crystal, space group, case, theory, remark, E_form [eV]
ordered Ge2.5Si0.5N4, "Pm, #6", "neutral Cu at an interstitial site, 28 atoms per supercell, pure elements as reference", r²SCAN, -, 3.67
ordered WS0.5Se1.5, "P-6m2, #187", "neutral Se-on-W antisite defect (site 1 of 3), 36 atoms per supercell, pure elements as reference", LDA, doubtful: it includes the strain energy of another functional's geometry, 4.91
tungsten molybdenum silicide (WMo2Si6), "C222, #21", "neutral Si vacancy (next to 2 Mo, 5 Si and 3 W), 36 atoms per supercell, pure elements as reference", r²SCAN+SOC, doubtful: it includes the strain energy of another functional's geometry, 1.26
SnGeSi2O8, Imm2, "neutral Si vacancy (site 1 of 2), 36-atom cell, from the pure elements", PBE+D3, doubtful: it includes the strain energy of another functional's geometry, 13.72
Ca-Pd-Pb compound CaPdPb, "P-62m, #189", "neutral Ca-on-Pd antisite defect (next to 6 Ca and 3 Pb), 27 atoms per supercell, pure elements as reference", SCAN, doubtful: it includes the strain energy of another functional's geometry, 1.75
ZnF2, Pbcn, "neutral Zn vacancy, 24-atom cell, F-rich", LDA, doubtful: it includes the strain energy of another functional's geometry, 0.45
ScInN2, P-1, "neutral N vacancy (next to 4 In and 2 Sc), 24-atom cell, from the pure elements", r²SCAN, -, 2.42
NbSi3C4, P3m1, "neutral Nb interstitial, 32-atom cell, from the pure elements", PET-OMat-S (machine-learned potential), -, 4.62
ordered Hf0.5Zr0.5N, "I41/amd, #141", "neutral N vacancy, 32 atoms per supercell, pure elements as reference", PBE, doubtful: it includes the strain energy of another functional's geometry, 3.30
Pt-Al compound Pt2Al3, "P-3m1, #164", "neutral Al vacancy (6-fold site), 45-atom supercell, Al-rich conditions", r²SCAN+D3(BJ), doubtful: it includes the strain energy of another functional's geometry, 2.61
Zn2SSe, C222, "neutral Se vacancy, under +0.75% of biaxial strain in the (110) plane ({100} on the underlying cubic axes), 32-atom cell, from the pure elements", PBE, -, 3.35
CuAu-ordered GaP0.5As0.5, -, "neutral As-on-Ga antisite defect, 32 atoms per supercell, pure elements as reference", PBEsol, -, 2.24